[r2SCAN+rVV10] methyl-terminated amorphous SiO2 with residual OH (2.8 Si-CH3 and 1.4 OH per nm²), a model of SiOCH, MoF6 adsorbed, 1.45 nm² periodic slab model (remark: not checked against measurements; one patch of a glass that a learned potential made; the slab may have a lower form): adsorption energy for molecular (undissociated) adsorption, negative if favourable = -0.53 eV
[r2SCAN] BN (F-43m), O at the N position, charge state +1 (remark: such values missed their lab check, which had only other elements): average change in boron 1s binding energy from its perfect-crystal value for 4 atoms 1.6 Å from the defect center (initial-state approximation) = 1.57 eV
[r2SCAN] amorphous In-Ga oxide (In:Ga = 1:1), O atom (bonded to 2 In and 1 Ga; 2.80 Å from the defect) at an O vacancy (charge 0; the missing O was bonded to 3 Ga; nearest metals Ga at 1.5 Å, Ga at 1.7 Å, Ga at 2.5 Å, In at 3.0 Å and Ga at 3.3 Å) (remark: such values missed their lab check; a learned potential made the glass; the sign means little, as η is near 1): NQCC C_Q for ¹⁷O = -4.02 MHz, η (EFG) = 0.97
[r2SCAN on r2SCAN+rVV10 geometries] a free-standing (101) film of 6 cation layers cut from polar orthorhombic (Pmn21) HfO2, indexed on a 3.4 × 5.1 × 3.8 Å cell, with 1 × (F⁻ added on the positive face and O replaced by F on the negative face) per 26 Å² cell (remark: not checked against measurements; includes the effect of the field from its faces' net charge; it may have no barrier to the lower form; only metastable): surface excess energy per unit area, averaged over the top and bottom surfaces and referenced to the crystal and free HF and H2O at 0 K = 1.220 J m-2, formation energy relative to bulk monoclinic P21/c and gas-phase HF and H2O at 0 K = 456.7 meV per cation
[r2SCAN molecular dynamics] clean (100)-oriented tungsten surface, one impact of a neutral 25 eV He atom, normally incident, aimed 0.53 Å from a top-layer W atom and 1.73 Å from one 1.5 Å deep, substrate temperature 0 K, depths relative to the highest substrate atom, negative above it (remark: one trajectory, not a mean): depth of the incident particle at 13.1 fs = -1.13 Å, depth of the incident particle at 17.1 fs = -1.61 Å, depth of the incident particle at 20.9 fs = -2.12 Å, depth of the incident particle at 24.8 fs = -2.65 Å, depth of the incident particle at 28.6 fs = -3.18 Å
[LAK + Boltzmann transport with a constant mean free path] AlPt5P (P4/mmm), r2SCAN lattice parameters and atomic positions (remark: the same calculation in r2SCAN missed its lab check): Hall carrier concentration n_H at 295 K (from the magnitude of the mean R_H) = 0.800 ×10²² cm⁻³, Hall mobility at 295 K divided by the mean free path in nm = 2.01 cm2/V·s
[DD-PBE0 on HSE06 geometries] GaN, interstitial F atom neighboring P at the N position, charge 0, spin 1/2, about Cs symmetry, nucleus: Ga with 3 N at 1.91 to 1.93 Å and 1 P at 2.27 Å, 2.27 Å from the atom with the most spin (remark: this charge is never the stable one): e²qQ/h for ⁶⁹Ga = 35.1 MHz, local spin population from Voronoi analysis = 0.119 electrons
[scalar-relativistic ωB97M-V] pair of neutral Al and S atoms in vacuum, ΔE = E_pair − ΣE_atom, lowest electronic state identified (remark: not checked against measurements): interaction energy at a separation of 1.5 Å = 2.846 eV, interaction energy at a separation of 1.6 Å = -0.307 eV, interaction energy at a separation of 1.8 Å = -3.416 eV
[PBEsol] w-ZnO:Mg with Mg at 25% of cation sites, filling adjacent (0001) cation layers successively, Zn36Mg12O48 supercell, zero stress, monodomain (remark: not checked against measurements): elastic modulus C11 = 201 GPa, elastic modulus C12 = 118 GPa, elastic modulus C13 = 103 GPa, elastic modulus C33 = 195 GPa, elastic modulus C44 = 39 GPa
[HSE06-D3(BJ)//r2SCAN+rVV10] amorphous Al2O3 with 7.2×10¹⁴ OH/cm², reaction [C4H12NSi]* + Mo(MeCp)(CO)2(NO) → [C4H12NSi]Mo(MeCp)(CO)(NO)* + CO (Mo(MeCp)(CO)2(NO) = dicarbonyl(methylcyclopentadienyl)(nitrosyl)molybdenum) at a full inhibitor layer of bis(dimethylamino)dimethylsilane (bound by SiMe2(NMe2)2 + H* → SiC4H12N* + C2H7N; 1.8 per nm²), 1.11 nm² periodic slab model (remark: not checked against measurements; one patch of a glass that a learned potential made; the slab has a lower form): reaction energy to the adsorbed products, relative to the separated reactants = 0.74 eV, ΔE_r for non-interacting reactants going to non-interacting products = 0.92 eV
[r2SCAN] GaN (hexagonal, P63mc) with 2.78% Ge occupancy on the N site (1.2×10²¹ cm⁻³), neutral dopants in a periodic supercell, undoped r2SCAN lattice parameters, without SOC (remark: not checked against measurements; the valence band edge is ill-defined): calculated mean energy of the majority-spin Ge p level in the gap (above the valence band edge) = 0.69 eV, calculated bottom of the majority-spin Ge p level in the gap (above the valence band edge) = 0.25 eV, calculated top of the majority-spin Ge p level in the gap (above the valence band edge) = 1.06 eV, majority-spin Ge p gap-state occupancy = 100 %, share on Ge of the majority-spin Ge p level in the gap = 29 %
[RPBE//rev-vdW-DF2] CH3N(C)CH(ads) → CH3NC(ads) + CH(ads) on Ni(111): transition-state energy relative to the adsorbed reactant = 0.44 eV
[HSE06] 4H-SiC (P63mc), Au on Si's site, on the hexagonal site of Si, net spin 2 μB at charge -1 and 1 μB at charge -2 (remark: such values missed their lab check): relaxation energy in charge state -1, from the equilibrium geometry of charge state -2 = 0.27 eV, S (q = -1, from the q = -2 geometry) = 5.8, effective vibrational energy ħΩ of the charge -1 state along the -1/-2 configuration coordinate = 35 meV, relaxation energy in charge state -2, from the equilibrium geometry of charge state -1 = 0.26 eV, S (q = -2, from the q = -1 geometry) = 5.7, effective vibrational energy ħΩ of the charge -2 state along the -1/-2 configuration coordinate = 35 meV
[r2SCAN+rVV10] a shorted capacitor of wurtzite Ga0.67Sc0.33N (0001) between Mo-ended MoN(0001) electrodes, 8 cation planes thick, ordered alloy with zigzag chains of the rarer cation, NiAs-type MoN strained to fit the film, single domain (remark: not checked against measurements): electrode ε_2 (lower principal value, matched to film, tensile +) = 0.3 %, maximum in-plane principal strain applied to the electrode to match the film (positive for tension) = 0.4 %
[r2SCAN+rVV10//rev-vdW-DF2] reaction Sc(Cp)* → Sc(cyclo[CCHCHCHCH])* + H* on Sc/Si-terminated ScSi(010) (axes c < a < b) (remark: the same calculation in rev-vdW-DF2 missed its lab check; the program warned about an electronic state): transition-state energy relative to the adsorbed reactant = 0.93 eV
[PBEsol] wurtzite AlN with Ca on 16.7% of the cation sites and Si on 16.7% of the cation sites, (0001) film at +3% biaxial strain, one quasi-random Al32Ca8Si8N48 cell, single domain (remark: the same calculation in r2SCAN+rVV10 missed its lab check): effective thin-film piezoelectric coefficient d33,f (substrate-clamped, along the surface normal) = 8.20 pm/V
[DD-r2SCAN] β-Si3N4, antisite N on the Si sublattice, total magnetic moment 1 μB for q = +2 and 0 μB for q = +1 (remark: a lower electronic state was found; from an extrapolated curve; such values missed their lab check): relaxation energy in charge state +2, from the equilibrium geometry of charge state +1 = 2.35 eV
[rev-vdW-DF2] otherwise H-covered Ge(001)-2×1, band of the Ge-Si stretch of SiH3 bonded to Ge (2 modes per cell) at the reacting site after the step Si2H6(g) → SiH3* + SiH3* (at the two atoms of one dimer (bare Ge and bare Ge)), 2.6 nm² cell (remark: not checked against measurements; the product may have lower forms): surface-normal component of the infrared intensity per cell = 0.0 km/mol
[PBEsol ΔSCF on r2SCAN+rVV10 geometries] 0.5 ML O(3-fold hollow)/Mo(110)-(2×1), surface Mo atom (bonded to H, O and 10 Mo; 1.2 Å below the adsorbate-free surface's top heavy atom) beside reacted B2H6 (split into B2H5 (on Mo and O) and H (on Mo)), surface concentration Γ = 0.89 nm⁻² (remark: its lab check passed, but had no case like this; other products may be lower): Mo 3d5/2 core-electron binding energy (CEBE) from E_F on a scale anchored to one measured line = 227.79 eV, Mo 3d5/2 core-level shift with respect to the substrate line = -0.10 eV
[LAK on r2SCAN geometries] amorphous InGaZnO4 cooled from the melt at 3 K/ps, O atom (bonded to 1 In, 1 Ga and 2 Zn; 2.98 Å from the defect) at interstitial H (charge -1; as a hydroxyl; nearest metals Zn at 2.5 Å, Zn at 2.6 Å, Ga at 2.7 Å, Zn at 2.8 Å and Ga at 3.2 Å) (remark: such values missed their lab check; a learned potential made the glass; metals trap two of the electrons, and in HSE06 such forms are almost never as stable as charge +1; includes a lasting rearrangement of the glass): NQCC C_Q for ¹⁷O = -2.69 MHz
[RPBE on rescaled r2SCAN geometries] Ag (Fm-3m), freestanding 3.08 nm thick membrane with (100) surface orientation, made, [001] transport, 15 ML slab, 300 K (remark: not checked against measurements): ballistic conductance per unit width at E − E_F = -0.2 eV = 32.3 G₀/nm, ballistic conductance per unit width at E − E_F = -0.1 eV = 32.2 G₀/nm, ballistic conductance per unit width at E − E_F = +0.1 eV = 31.5 G₀/nm, ballistic conductance per unit width at E − E_F = +0.2 eV = 32.1 G₀/nm
[HSE06] Cd3Lu (Cmcm), r2SCAN-optimized geometry with lattice parameters c < a < b: ballistic-limit conductance per cross-sectional area, current crossing the (001) plane = 0.575 ×10¹⁵ S/m², ballistic-limit conductance per cross-sectional area, current crossing the (100) plane = 0.388 ×10¹⁵ S/m², ballistic-limit conductance per cross-sectional area, current crossing the (010) plane = 0.446 ×10¹⁵ S/m², ballistic-limit conductance per cross-sectional area, current crossing the (110) plane = 0.396 ×10¹⁵ S/m², ballistic-limit conductance per cross-sectional area, current crossing the (101) plane = 0.538 ×10¹⁵ S/m², ballistic-limit conductance per cross-sectional area, current crossing the (011) plane = 0.564 ×10¹⁵ S/m²
[r2SCAN+rVV10] polar orthorhombic HfO2 (space group 29) with cation-site Co at 6.25% and compensating O vacancies on 3.12% of the O sublattice, zero external stress, random alloy modelled by one Hf30Co2O62 SQS (remark: not checked against measurements): one third of the trace of the optical dielectric tensor = 4.70
[PW6B95-D3(BJ)//ωB97X-D3(BJ)] post-abstraction complex for WBr5 + SiH3 → WBr4 + SiH3Br (gas phase), spin multiplicity 3 (remark: not checked against measurements; strong spin-orbit coupling is left out): 298 K enthalpy referenced to the isolated reactants = -221.8 kJ mol⁻¹
[RPBE] Σ3 (55-1)/(117)[1-10] ATGB in CsCl-type RuAl (remark: not checked against measurements): grain boundary formation energy = 1.273 J m-2
[RPBE] W5Si3 (I4/mcm), off-center O on W's site, the 4b W site (remark: not checked against measurements; may not be converged with the cell's size): defect formation energy relative to the lowest-energy O site at the W-rich limit where a native defect becomes spontaneous = 0.21 eV, defect formation energy relative to the lowest-energy O site at the Si-rich limit where a native defect becomes spontaneous = 0.00 eV, E_f − E_f,min for O sites at mid-range chemical potentials = 0.00 eV
[HSE06 on r2SCAN geometries] amorphous phase of In-Ga-Zn-O with 1:3:2 cation stoichiometry, O atom (neighbours Ga at 1.87 Å (which has 3 O), Ga at 1.88 Å (5 O), Zn at 2.26 Å (5 O), Zn at 2.37 Å (5 O); 2.94 Å from the defect) at an O vacancy holding one H (charge 0; as H on metal; the missing O was bonded to 1 In and 2 Ga; nearest metals Ga at 1.6 Å, Ga at 1.9 Å, In at 2.5 Å, Zn at 3.3 Å and In at 3.5 Å) (remark: a learned potential made the glass; it may ionize in a larger cell; this form is never the stable one in HSE06): s-orbital spin population in the atom's PAW sphere = 0.008 electrons, spin-up minus spin-down p occupancy of the atom's PAW sphere = 0.034 electrons
[a mean-field microkinetic model on r2SCAN+rVV10//rev-vdW-DF2 (worse than guessing on published processes)] RhAl-on-RhAl(110) ALD (thermal, Al/Rh-terminated starting surface, [RhCl(CO)2]2 → Al(CH3)2Cl → H2), doses: 10 Pa for 2 s then 100 Pa for 10 s then 100 Pa for 10 s, with 5 s purges (remark: this model missed its lab check; growth from the precursor alone may be false; the model has no sink for the precursor's carbon, so any that stays limits growth; self-limited growth, off the film's composition, with solid Al2O3 favoured): net growth per cycle (GPC) of Al at 100 °C = 0.080 atoms/nm², net growth per cycle (GPC) of Rh at 100 °C = 1.0 atoms/nm²
[ωB97M(2)//PBE0-D3(BJ)] gas-phase reaction RuCpI(CO)2 → RuI(CO)2 + Cp (remark: not checked against measurements; far from the other functionals): bond dissociation energy at 298 K (as an enthalpy) = 419.9 kJ mol⁻¹
[HSE06 on r2SCAN geometries] an extra Ru atom in borosilicate glass with four B to 15 Si, charge 0, mean over cells' lowest sites (remark: not checked against measurements; the glass is a bond-switching model): solution energy with a gas-phase Ru atom as reference = -0.59 eV
[transition-state theory on optB88-vdW//r2SCAN+rVV10] Ir (111), bare, (dimethylamino)trimethylsilane adsorbed, 1.02 nm² periodic slab model (remark: not checked against measurements): Arrhenius desorption activation energy of the intact molecule at 250 °C = 1.10 eV, log10 of the first-order rate constant for molecular desorption in s⁻¹ at 150 °C = 5.7, log10 of the first-order rate constant for molecular desorption in s⁻¹ at 250 °C = 8.2, log10 of the first-order rate constant for molecular desorption in s⁻¹ at 350 °C = 9.9, log10 of the first-order rate constant for molecular desorption in s⁻¹ at 450 °C = 11.1
[HSE06] Dy2O3 (Ia-3), As on O's site (remark: the host's gap may be too narrow; not checked against measurements; 4f levels left out): trap level E_t − E_v (3+/1+) = 2.05 eV, trap depth E_c − E_t (3+/1+) = 3.43 eV, trap level E_t − E_v (1+/1−) = 3.42 eV, trap depth E_c − E_t (1+/1−) = 2.05 eV